First-principles data

With scalar-relativistic MP2, we obtain for an isolated Os⁰–Au⁰ atom pair (lowest state found, head-on (180° c.m. scattering), c.m. energies) (remark: not checked against measurements; lacks spin-orbit coupling, which matters here; less sure, as one determinant describes the pair poorly) a distance of closest approach (at 1 eV) of 2.006 Å and a distance of closest approach (at 3 eV) of 1.908 Å. With scalar-relativistic MP2, we obtain for an isolated K⁰–Ag⁰ atom pair (lowest state found, head-on (180° c.m. scattering), c.m. energies) (remark: not checked against measurements) a distance of closest approach (at 1000 eV) of 0.586 Å and a distance of closest approach (at 3000 eV) of 0.3981 Å. With scalar-relativistic MP2, we obtain for an isolated pair of neutral F and Ga atoms (lowest electronic state found, head-on collision, by centre-of-mass energy) (remark: not checked against measurements) a distance of closest approach (at 1000 eV) of 0.4079 Å and a distance of closest approach (at 3000 eV) of 0.2652 Å. Calculations on an isolated Al⁰–Ti⁰ atom pair (lowest state found, head-on (180° c.m. scattering), c.m. energies) with scalar-relativistic r2SCAN (remark: not checked against measurements) yield a distance of closest approach (at 300 eV) of 0.650 Å, a distance of closest approach (at 1000 eV) of 0.4282 Å and a distance of closest approach (at 3000 eV) of 0.2738 Å. With scalar-relativistic MP2, we obtain for an isolated He⁰–O⁰ atom pair (lowest state found, head-on (180° c.m. scattering), c.m. energies) (remark: not checked against measurements) a distance of closest approach (at 1000 eV) of 0.1225 Å and a distance of closest approach (at 3000 eV) of 0.0556 Å. With scalar-relativistic PBE0, we obtain for an isolated H⁰–Xe⁰ atom pair (lowest state found, head-on (180° c.m. scattering), c.m. energies) (remark: not checked against measurements) a distance of closest approach (at 1 eV) of 1.816 Å, a distance of closest approach (at 3 eV) of 1.457 Å, a distance of closest approach (at 10 eV) of 1.114 Å, a distance of closest approach (at 30 eV) of 0.838 Å, a distance of closest approach (at 100 eV) of 0.568 Å and a distance of closest approach (at 300 eV) of 0.3683 Å. Calculations on an isolated Na⁰–Mn⁰ atom pair (lowest state found, head-on (180° c.m. scattering), c.m. energies) with scalar-relativistic MP2 (remark: not checked against measurements) yield a distance of closest approach (at 3000 eV) of 0.2655 Å. With scalar-relativistic MP2, we obtain for an isolated H⁰–Ar⁰ atom pair (lowest state found, head-on (180° c.m. scattering), c.m. energies) (remark: not checked against measurements) a distance of closest approach (at 1000 eV) of 0.1261 Å and a distance of closest approach (at 3000 eV) of 0.0591 Å. Calculations on an isolated C⁰–Rb⁰ atom pair (lowest state found, head-on (180° c.m. scattering), c.m. energies) with scalar-relativistic ωB97M-V (remark: not checked against measurements) yield a distance of closest approach (at 1000 eV) of 0.390 Å and a distance of closest approach (at 3000 eV) of 0.2417 Å. With scalar-relativistic MP2, we obtain for an isolated pair of neutral Ni and Rb atoms (lowest electronic state found, head-on collision, by centre-of-mass energy) (remark: not checked against measurements) a distance of closest approach (at 30 eV) of 1.249 Å, a distance of closest approach (at 100 eV) of 1.007 Å, a distance of closest approach (at 300 eV) of 0.800 Å, a distance of closest approach (at 1000 eV) of 0.588 Å and a distance of closest approach (at 3000 eV) of 0.4083 Å. With scalar-relativistic LDA, we obtain for an isolated F⁰–Rh⁰ atom pair (lowest state found, head-on (180° c.m. scattering), c.m. energies) (remark: not checked against measurements) a distance of closest approach (at 1 eV) of 1.378 Å, a distance of closest approach (at 3 eV) of 1.335 Å, a distance of closest approach (at 10 eV) of 1.231 Å, a distance of closest approach (at 30 eV) of 1.077 Å, a distance of closest approach (at 100 eV) of 0.858 Å and a distance of closest approach (at 300 eV) of 0.659 Å. Calculations on an isolated pair of neutral Br and Sn atoms (lowest electronic state found, head-on collision, by centre-of-mass energy) with scalar-relativistic ωB97M-V (remark: not checked against measurements) yield a distance of closest approach (at 1 eV) of 1.919 Å, a distance of closest approach (at 3 eV) of 1.845 Å, a distance of closest approach (at 10 eV) of 1.680 Å, a distance of closest approach (at 30 eV) of 1.457 Å, a distance of closest approach (at 100 eV) of 1.166 Å and a distance of closest approach (at 300 eV) of 0.918 Å. Calculations on an isolated pair of neutral Ta and Os atoms (lowest electronic state found, head-on collision, by centre-of-mass energy) with scalar-relativistic LDA (remark: not checked against measurements) yield a distance of closest approach (at 300 eV) of 0.976 Å, a distance of closest approach (at 1000 eV) of 0.757 Å and a distance of closest approach (at 3000 eV) of 0.578 Å. With scalar-relativistic PBE0, we obtain for an isolated Si⁰–Nb⁰ atom pair (lowest state found, head-on (180° c.m. scattering), c.m. energies) (remark: not checked against measurements) a distance of closest approach (at 1 eV) of 1.749 Å, a distance of closest approach (at 3 eV) of 1.669 Å, a distance of closest approach (at 10 eV) of 1.500 Å, a distance of closest approach (at 30 eV) of 1.277 Å, a distance of closest approach (at 100 eV) of 1.015 Å and a distance of closest approach (at 300 eV) of 0.757 Å. With scalar-relativistic MP2, we obtain for an isolated P⁰–Rb⁰ atom pair (lowest state found, head-on (180° c.m. scattering), c.m. energies) (remark: not checked against measurements) a distance of closest approach (at 1000 eV) of 0.521 Å and a distance of closest approach (at 3000 eV) of 0.343 Å. With scalar-relativistic r2SCAN, we obtain for an isolated Si⁰–In⁰ atom pair (lowest state found, head-on (180° c.m. scattering), c.m. energies) (remark: not checked against measurements) a distance of closest approach (at 1 eV) of 1.903 Å, a distance of closest approach (at 3 eV) of 1.781 Å, a distance of closest approach (at 10 eV) of 1.561 Å, a distance of closest approach (at 30 eV) of 1.302 Å, a distance of closest approach (at 100 eV) of 1.018 Å and a distance of closest approach (at 300 eV) of 0.789 Å. With scalar-relativistic Hartree-Fock, we obtain for an isolated Xe⁰–Au⁰ atom pair (lowest state found, head-on (180° c.m. scattering), c.m. energies) (remark: not checked against measurements) a distance of closest approach (at 1 eV) of 2.557 Å, a distance of closest approach (at 3 eV) of 2.196 Å, a distance of closest approach (at 10 eV) of 1.872 Å, a distance of closest approach (at 30 eV) of 1.593 Å, a distance of closest approach (at 100 eV) of 1.297 Å and a distance of closest approach (at 300 eV) of 1.044 Å. With scalar-relativistic ωB97M-V, we obtain for an isolated O⁰–Se⁰ atom pair (lowest state found, head-on (180° c.m. scattering), c.m. energies) (remark: not checked against measurements) a distance of closest approach (at 1000 eV) of 0.4092 Å and a distance of closest approach (at 3000 eV) of 0.2637 Å. With scalar-relativistic r2SCAN, we obtain for an isolated pair of neutral Ne and Ba atoms (lowest electronic state found, head-on collision, by centre-of-mass energy) (remark: not checked against measurements) a distance of closest approach (at 1 eV) of 2.208 Å, a distance of closest approach (at 3 eV) of 1.924 Å, a distance of closest approach (at 10 eV) of 1.602 Å, a distance of closest approach (at 30 eV) of 1.288 Å, a distance of closest approach (at 100 eV) of 0.982 Å and a distance of closest approach (at 300 eV) of 0.751 Å. With scalar-relativistic r2SCAN, we obtain for an isolated Cl⁰–Kr⁰ atom pair (lowest state found, head-on (180° c.m. scattering), c.m. energies) (remark: not checked against measurements) a distance of closest approach (at 1000 eV) of 0.530 Å and a distance of closest approach (at 3000 eV) of 0.3545 Å. With scalar-relativistic r2SCAN, we obtain for an isolated pair of neutral Li and Mg atoms (lowest electronic state found, head-on collision, by centre-of-mass energy) (remark: not checked against measurements) a distance of closest approach (at 1 eV) of 2.056 Å, a distance of closest approach (at 3 eV) of 1.646 Å, a distance of closest approach (at 10 eV) of 1.149 Å, a distance of closest approach (at 30 eV) of 0.826 Å, a distance of closest approach (at 100 eV) of 0.569 Å and a distance of closest approach (at 300 eV) of 0.3554 Å. Calculations on an isolated P⁰–Ir⁰ atom pair (lowest state found, head-on (180° c.m. scattering), c.m. energies) with scalar-relativistic CCSD(T) (remark: not checked against measurements) yield a distance of closest approach (at 1000 eV) of 0.581 Å. Calculations on an isolated Mg⁰–Br⁰ atom pair (lowest state found, head-on (180° c.m. scattering), c.m. energies) with scalar-relativistic MP2 (remark: not checked against measurements) yield a distance of closest approach (at 3000 eV) of 0.3121 Å. With scalar-relativistic r2SCAN, we obtain for an isolated pair of neutral Rb and Pd atoms (lowest electronic state found, head-on collision, by centre-of-mass energy) (remark: not checked against measurements) a distance of closest approach (at 1000 eV) of 0.665 Å and a distance of closest approach (at 3000 eV) of 0.4715 Å.